Computed values

lead cadmium iodide (Pb₃CdI₈) (space group No. 166)
functional: r2SCAN+rVV10
remark: without LO-TO splitting
highest zone-center phonon: 133 cm-1

potassium hafnium oxide (K₂HfO₃) (space group No. 36)
functional: r2SCAN, of the electrons alone, at long wavelengths
birefringence: 0.105
refractive index: 1.701

Th-Zn-Ga compound ThZnGa (space group No. 187)
functional: anisotropic Eliashberg theory in PBEsol
superconducting temperature by anisotropic Eliashberg theory: 3.2 K

Y-Ru-Pd compound Y₂RuPd (space group No. 225)
functional: r2SCAN
volume: 20.4 Å³/atom